Simulation summary

hybrid DFT (HSE06) predicts that triclinic Cs8Zn8Mo12O47(O2) in P1, #1 has a computed electronic band gap of 4.84 eV.
DFT (r2SCAN) predicts that the (120) surface of CaGeO3 perovskite in Pnma has an ionisation energy of 6.85 eV.
r2SCAN+D4 predicts that monoclinic CuRhTe4 in P2/m, #10 has a magnetization M of 0.00 μB/atom.
DFT (PBEsol) predicts that sinoite (disilicon dinitride oxide) has an incompressibility of 125 GPa.
r2SCAN+rVV10 predicts that orthorhombic CsLi4AlAs2S in Ibam, #72 has a ΔE_f of -1.02 eV atom⁻¹.
hybrid DFT (HSE06) gives Zr3Pt2CuIn2Sb in I-4m2 a computed electronic band gap of 0.54 eV.
DFT (r2SCAN) predicts that monoclinic SbO(PO4) in C2/c, #15 has a density of 4.43 g cm⁻³, a ΔE vs. competing phases of -104 meV per atom and an atomisation energy per atom of 4.78 eV atom⁻¹.
r2SCAN+D4 predicts that triclinic phosphorus pentasulfide (P4S10) in P-1, #2 has a surface sulfur vacancy formation energy of 0.22 eV.
r2SCAN+rVV10 predicts that monoclinic CaY2HfSe6 in C2/m, #12 has an incompressibility of 40 GPa.
HSEsol predicts that Li6Sn8SbBr24 in C2/c (remark: the magnetic order is undecided) has a maximum on-site magnetic moment of 0.33 Bohr magnetons, a magnetization of 0.00 T and a min(E_non-FM) − E_FM of 0.0 meV per magnetic atom.
DFT (r2SCAN) predicts that TiW3 in Immm has an incompressibility of 256 GPa.
RPBE gives the (0001) surface of Mg2Ag7Ga3 in P-3m1 (remark: relaxed again to a volume 8% larger than its try's) a RPBE adsorption energy of O of 0.79 eV, a RPBE-calculated adsorption energy E_ads for CO of -0.24 eV and an energy of adsorption of O minus that of CO using the Hammer–Hansen–Nørskov revised PBE (RPBE) functional of 1.04 eV.
hybrid DFT (HSE06) gives tetragonal AgGa5S8 in P-4, #81 a computed minimum direct band gap of 2.25 eV and a computed band gap in the presence of spin-orbit coupling of 2.23 eV.
DFT (r2SCAN) gives Ta2IrAl3 in Cmcm a magnetization M of 0.00 μB/atom.
a learned potential (on structures that it relaxed and DFT didn't) gives Ni7Si in Fm-3m (ion: Ni, by: vacancy, directions: 1) a MLIP migration energy for vacancy-mediated Ni diffusion along the most favorable pathway of 0.96 eV.
DFT (r2SCAN) predicts that tetragonal NbW2B in P42/n, #86 has an incompressibility of 286 GPa.